Calculated properties

PBEsol run on CaCu5 (P6/mmm) finished: formation energy = -0.10 eV per atom
r²SCAN+U run on Ni7O6(SeO4) (R-3m) finished: formation energy = -1.09 eV per atom
PBEsol run on LiRh2Ga3 (P-3m1) finished: formation energy = -0.60 eV per atom
r²SCANh run on Zn3TeS2 (Cc) finished: formation energy = -0.85 eV per atom
r2SCAN run on La5Ir3 (P4/ncc) finished: formation energy = -0.73 eV per atom
r²SCAN+rVV10 run on AgHgZn (I4mm) finished: formation energy = 0.05 eV per atom
r²SCANh run on CaBi2Te4 (R-3m) finished: formation energy = -0.73 eV per atom
r²SCAN+rVV10 run on CaGe2S2 (P-3m1) finished: formation energy = -1.03 eV per atom
r²SCANh run on GeWO5 (P-1) finished: formation energy = -2.01 eV per atom
r2SCAN run on Cs3Ag (P21/m) finished: formation energy = 0.03 eV per atom
r2SCAN run on ZnAlF5 (C2/c) finished: formation energy = -3.28 eV per atom
r2SCAN run on BaSr2Nb4O8Te (P21/m) finished: formation energy = -2.73 eV per atom
r2SCAN run on NbCu (P4/nmm) finished: formation energy = 0.16 eV per atom
r2SCAN run on Rh2As (Fm-3m) finished: formation energy = -0.52 eV per atom
r²SCAN+U run on Cu2Ta3NbO11 (C2/c) finished: formation energy = -2.67 eV per atom
r2SCAN run on CeHfO4 (C2/c) finished: formation energy = -3.70 eV per atom
r2SCAN run on Ga5Sb4P (I-4) finished: formation energy = -0.27 eV per atom
r²SCAN+rVV10 run on Ba3Rh (P-31m) finished: formation energy = -0.18 eV per atom
r2SCAN run on NaCa2Lu2AsS4 (C2/m) finished: formation energy = -2.11 eV per atom
r2SCAN run on CuAuInAlTe4 (I-4) finished: formation energy = -0.36 eV per atom
r2SCAN run on Ti5Sn2H8 (P4/mmm) finished: formation energy = -0.47 eV per atom
r2SCAN run on Ti2VMoC4 (P63/mmc) finished: formation energy = -0.69 eV per atom
r²SCAN+rVV10 run on In2IF2 (I4/mmm) finished: formation energy = -1.55 eV per atom
HSE06 run on PdPtSe2 (R-3m) finished: formation energy = -0.27 eV per atom